Q: What does scalar-relativistic LDA give for a neutral Nb atom interacting with a neutral Sb atom in vacuum (lowest electronic state found, relative to the separate atoms) (remark: not checked against measurements)?
A: The interaction energy (2.4 Å apart) is -3.935 eV.

Task: estimate the scalar-relativistic Hartree-Fock result for an isolated pair of neutral Li and Os atoms (lowest electronic state found, relative to the separate atoms) (remark: not checked against measurements).
Answer: interaction energy (0.4 Å apart) 713.9 eV, interaction energy (0.45 Å apart) 512.0 eV, interaction energy (0.5 Å apart) 374.1 eV and interaction energy (0.6 Å apart) 210.5 eV

Task: estimate the scalar-relativistic CCSD(T) result for a neutral S atom interacting with a neutral Re atom in vacuum (lowest electronic state found, relative to the separate atoms) (remark: not checked against measurements; lacks spin-orbit coupling, which matters here).
Answer: interaction energy (1.6 Å apart) 3.418 eV, interaction energy (1.8 Å apart) -1.695 eV and interaction energy (2 Å apart) -3.203 eV

Task: estimate the scalar-relativistic Hartree-Fock result for a neutral B atom interacting with a neutral Cd atom in vacuum (lowest electronic state found, relative to the separate atoms) (remark: not checked against measurements).
Answer: interaction energy (0.9 Å apart) 66.13 eV, interaction energy (1 Å apart) 42.51 eV, interaction energy (1.1 Å apart) 28.24 eV, interaction energy (1.2 Å apart) 19.19 eV, interaction energy (1.3 Å apart) 13.19 eV and interaction energy (1.4 Å apart) 9.083 eV

Q: What does scalar-relativistic Hartree-Fock give for a neutral Zr atom interacting with a neutral Tl atom in vacuum (lowest electronic state found, relative to the separate atoms) (remark: not checked against measurements; lacks spin-orbit coupling, which matters here)?
A: The interaction energy (1.8 Å apart) is 14.07 eV, the interaction energy (2 Å apart) is 6.545 eV, the interaction energy (2.2 Å apart) is 2.636 eV, the interaction energy (2.4 Å apart) is 0.727 eV and the interaction energy (2.6 Å apart) is -0.106 eV.

Task: estimate the scalar-relativistic PBE0 result for a neutral P atom interacting with a neutral Rb atom in vacuum (lowest electronic state found, relative to the separate atoms) (remark: not checked against measurements).
Answer: interaction energy (0.5 Å apart) 1128.7 eV, interaction energy (0.6 Å apart) 635.1 eV, interaction energy (0.7 Å apart) 387.5 eV, interaction energy (0.8 Å apart) 254.0 eV, interaction energy (0.9 Å apart) 173.4 eV and interaction energy (1 Å apart) 117.5 eV

Q: What does scalar-relativistic MP2 give for a neutral P atom interacting with a neutral Sr atom in vacuum (lowest electronic state found, relative to the separate atoms) (remark: not checked against measurements)?
A: The interaction energy (0.5 Å apart) is 1149.2 eV, the interaction energy (0.6 Å apart) is 648.1 eV, the interaction energy (0.7 Å apart) is 399.6 eV, the interaction energy (0.8 Å apart) is 264.2 eV, the interaction energy (0.9 Å apart) is 179.4 eV and the interaction energy (1 Å apart) is 121.2 eV.

Q: What does scalar-relativistic r²SCAN give for a neutral Mg atom interacting with a neutral La atom in vacuum (lowest electronic state found, relative to the separate atoms) (remark: not checked against measurements)?
A: The interaction energy (0.25 Å apart) is 7184.5 eV, the interaction energy (0.3 Å apart) is 4776.6 eV, the interaction energy (0.35 Å apart) is 3280.5 eV, the interaction energy (0.4 Å apart) is 2299.4 eV, the interaction energy (0.45 Å apart) is 1658.2 eV and the interaction energy (0.5 Å apart) is 1232.0 eV.

Task: estimate the scalar-relativistic ωB97M-V result for an isolated pair of neutral Cl and Co atoms (lowest electronic state found, relative to the separate atoms) (remark: not checked against measurements).
Answer: interaction energy (0.5 Å apart) 881.4 eV, interaction energy (0.6 Å apart) 505.0 eV, interaction energy (0.7 Å apart) 278.5 eV, interaction energy (0.8 Å apart) 156.6 eV, interaction energy (0.9 Å apart) 92.93 eV and interaction energy (1 Å apart) 58.40 eV

Q: What does scalar-relativistic Hartree-Fock give for a neutral Fe atom interacting with a neutral Kr atom in vacuum (lowest electronic state found, relative to the separate atoms) (remark: not checked against measurements)?
A: The interaction energy (2 Å apart) is 4.032 eV, the interaction energy (2.2 Å apart) is 2.437 eV, the interaction energy (2.4 Å apart) is 1.556 eV, the interaction energy (2.6 Å apart) is 1.031 eV, the interaction energy (2.8 Å apart) is 0.696 eV and the interaction energy (3 Å apart) is 0.471 eV.

Q: What does scalar-relativistic r²SCAN give for a neutral Mn atom interacting with a neutral Kr atom in vacuum (lowest electronic state found, relative to the separate atoms) (remark: not checked against measurements)?
A: The interaction energy (0.25 Å apart) is 9370.0 eV, the interaction energy (0.3 Å apart) is 6170.9 eV, the interaction energy (0.35 Å apart) is 4187.7 eV, the interaction energy (0.4 Å apart) is 2853.9 eV, the interaction energy (0.45 Å apart) is 2017.6 eV and the interaction energy (0.5 Å apart) is 1477.0 eV.

Task: estimate the scalar-relativistic LDA result for a neutral Ni atom interacting with a neutral Rh atom in vacuum (lowest electronic state found, relative to the separate atoms) (remark: not checked against measurements).
Answer: interaction energy (0.3 Å apart) 8010.0 eV, interaction energy (0.35 Å apart) 5378.0 eV, interaction energy (0.4 Å apart) 3722.8 eV, interaction energy (0.45 Å apart) 2660.4 eV, interaction energy (0.5 Å apart) 1952.5 eV and interaction energy (0.6 Å apart) 1024.8 eV